Simulation summary

| Formula | Space group | System | Functional | Remark | Result |
|---|---|---|---|---|---|
| monoclinic HfO2 | - | Mg substituting for Hf paired with H at an interstitial site | HSE06 hybrid DFT | the host may rearrange around Mg_Hf–H_i(+1) | metastable E(+1/0) - E_VBM 1.33 eV; metastable E_CBM - E(+1/0) 4.36 eV |
| orthorhombic WO3 | No. 19 | (100) surface plane, top layer W, then O | r2SCAN meta-GGA | - | outward displacement of the outermost W atoms relative to the slab centre -0.89 Å |
| monoclinic ordered Rb0.5Li0.5F | No. 15 | (110) surface plane, top layer LiF, then RbF, from the bulk band edges | HSE06 hybrid DFT | - | CBM depth below vacuum 0.20 eV |
| hexagonal La2O3 | - | Y substituting for La paired with Zr substituting for La | r2SCAN meta-GGA | - | E(+1/−1) - E_VBM 3.98 eV |